First-principles data

- amorphous-phase HfO2, θ(F) = 6.7 nm⁻², reaction Hf(acac)* + 3 F* → Hf vacancy + HfF3(acac)(g) at a top Hf atom (originally bonded to 5 F and 1 O), in-plane supercell area: 1.19 nm2: ωB97M-V//r2SCAN+rVV10 (remark: not checked against measurements; a state may be metastable; one patch of a glass that a learned potential made; the surface is metastable, as it has a lower form) energy change on desorption of the etch product 4.68 eV